{"formula": "Cs8Cr3TeO16", "sg": "Pm", "xc": "r2SCAN+U", "theoretical density [g cm⁻³]": 4.33, "energy relative to the most stable decomposition products [meV/atom]": 3}
{"formula": "AgAuTe4", "sg": "P2/c", "xc": "r2SCAN+rVV10", "theoretical density [g cm⁻³]": 7.96, "energy relative to the most stable decomposition products [meV/atom]": -20, "cohesive energy per atom [eV/atom]": 2.91, "D(EF) [per eV per atom]": 0.04, "measured": "density = 8.1 g/cm³"}
{"formula": "SmRhIn", "sg": "P-62m", "xc": "DFT-r2SCAN", "theoretical density [g cm⁻³]": 9.35, "energy relative to the most stable decomposition products [meV/atom]": 6, "D(EF) [per eV per atom]": 0.65}
{"formula": "HfNbO4", "sg": "C2/m", "xc": "DFT-r2SCAN", "E_form [eV/atom]": -3.25}
{"formula": "Sn6As4OS", "sg": "Pm", "xc": "DFT-r2SCAN", "net spin moment [μ_B/atom]": 0.00}
{"formula": "Ba2AgPb2AsTe3", "sg": "P-6m2", "case": "neutral Va_Ag center", "xc": "r2SCAN+rVV10", "change in total cell magnetization due to one vacancy [μB]": 0.00}
{"formula": "Ca2NiSn6", "sg": "Fm-3m", "xc": "DFT-r2SCAN", "net spin moment [μ_B/atom]": 0.00}
{"formula": "Pt9Si2As6(110) surface", "sg": "Fm-3m", "xc": "r2SCAN+rVV10", "workfunction [eV]": 4.79}
{"formula": "Zr26Pd27Sn27", "sg": "F-43m", "xc": "DFT-r2SCAN", "theoretical density [g cm⁻³]": 8.10, "energy relative to the most stable decomposition products [meV/atom]": 39, "cohesive energy per atom [eV/atom]": 5.15, "D(EF) [per eV per atom]": 0.19}
{"formula": "Ca3Y2Te6", "sg": "C2/m", "xc": "r2SCAN+rVV10", "theoretical density [g cm⁻³]": 4.82, "energy relative to the most stable decomposition products [meV/atom]": 20, "cohesive energy per atom [eV/atom]": 4.56}
{"formula": "Cs2(N3)I(112) surface", "sg": "I4/mmm", "xc": "r2SCAN+rVV10", "E_surf [J m⁻²]": 0.24}
{"formula": "BaLaYSiO3N2", "sg": "Fmmm", "xc": "DFT-r2SCAN", "incompressibility [GPa]": 126}
{"formula": "K4YSb3Te8", "sg": "R-3m", "xc": "r2SCAN+rVV10", "theoretical density [g cm⁻³]": 4.87, "energy relative to the most stable decomposition products [meV/atom]": 26, "cohesive energy per atom [eV/atom]": 3.13}
{"formula": "PbI2", "sg": "Cccm", "xc": "r2SCAN+rVV10", "theoretical density [g cm⁻³]": 5.90, "energy relative to the most stable decomposition products [meV/atom]": 30, "cohesive energy per atom [eV/atom]": 2.71, "measured": "PbI2 (P-3m1): cohesive energy = 1.97 eV per atom; PbI2 (hexagonal, P-3m1): density = 6160 kg/m³, or 6.16 g/cm³ (298 K)"}
{"formula": "Pd3Ga2Sn4(0001) surface", "sg": "P-3m1", "xc": "DFT-r2SCAN", "E_surf [J m⁻²]": 0.46}
{"formula": "LiGdHg10Se4S8", "sg": "P1", "xc": "DFT-HSE06", "computed smallest direct gap [eV]": 1.05}
{"formula": "Ag2CrVSe4", "sg": "Cm", "xc": "r2SCAN+rVV10", "E_form [eV/atom]": -0.60}
{"formula": "BaMgH3Cl", "sg": "Pnma", "xc": "DFT-r2SCAN", "computed bandgap energy [eV]": 3.83}
{"formula": "Cs4Bi2O5", "sg": "Cmcm", "xc": "r2SCAN+rVV10", "theoretical density [g cm⁻³]": 5.87, "energy relative to the most stable decomposition products [meV/atom]": 56, "cohesive energy per atom [eV/atom]": 3.52}
{"formula": "Sr3Sn2O7", "sg": "Cmcm", "xc": "DFT-r2SCAN", "net spin moment [μ_B/atom]": 0.00}
{"formula": "O3-NaScO2", "sg": "R-3m", "xc": "DD-r2SCANH", "computed bandgap energy [eV]": 7.26}
{"formula": "CuCo3Si4O10Cl3", "sg": "Cm", "xc": "r2SCAN+U+rVV10", "remark": "the magnetic order is undecided", "net spin moment [μ_B/atom]": 0.43}
{"formula": "Nb3Si5As(001) surface", "sg": "C2", "xc": "DFT-r2SCAN", "remark": "on the NbSi2 side of (001), next to Nb and Si", "H2 dissociation barrier relative to the adsorbed molecule at the r2SCAN level [eV]": 0.31, "H2 dissociation TS energy (r2SCAN) [eV]": -0.23, "final-state energy for H2 dissociation onto adjacent sites (r2SCAN) [eV]": -0.40}
{"formula": "Ta10B10Sb", "sg": "Cmmm", "xc": "r2SCAN+rVV10", "net spin moment [μ_B/atom]": 0.00}
{"formula": "Si3S5", "sg": "P-1", "xc": "DFT-HSE06", "computed bandgap energy [eV]": 2.89}
{"formula": "ordered GeTe0.4S1.6", "sg": "I-4", "xc": "DFT-r2SCAN", "incompressibility [GPa]": 22}
{"formula": "Li4Co5Ge3O16", "sg": "P2", "xc": "r2SCAN+U", "E_form [eV/atom]": -1.74}
{"formula": "ordered NiSe0.5S0.5", "sg": "R3m", "xc": "DFT-r2SCAN", "incompressibility [GPa]": 73}
{"formula": "Cd15PdTe15(010) surface", "sg": "Pc", "xc": "learned potential, on a structure that it relaxed and DFT didn't", "E_ads(O) from an ML potential on its own relaxed geometry without DFT relaxation [eV]": 1.90, "E_ads(S) from an ML potential on its own relaxed geometry without DFT relaxation [eV]": 0.56, "MLIP-predicted adsorption energy difference (O minus S) at the MLIP-optimized geometry without DFT reoptimization [eV]": 1.34}
{"formula": "V7S13", "sg": "P1", "xc": "DFT-r2SCAN", "volume [Å³ per atom]": 18.1}
{"formula": "VO(AsO4)", "sg": "P4/n", "xc": "DFT-r2SCAN", "incompressibility [GPa]": 42}
{"formula": "HfCoSi", "sg": "Pnma", "xc": "DFT-r2SCAN", "net transport spin polarization along the majority-spin direction [%]": -11, "smallest principal value of the plasma frequency tensor [eV]": 1.79, "largest plasma energy ħω_p along any direction [eV]": 1.88, "product of bulk resistivity and electron mean free path [10⁻¹⁶ Ω m²]": 33.5, "resistivity × electron MFP, best axis [10⁻¹⁶ Ω m²]": 31.0, "resistivity–mean free path product along the least favorable axis [10⁻¹⁶ Ω m²]": 35.7}